ZnIn2MnO6 (space group R3), Pb substituting for In (site 1 of 2), 1 in 8 | DFT-LDA | net spin moment of the cell 11 μB | largest spin moment on one atom 2.890 μB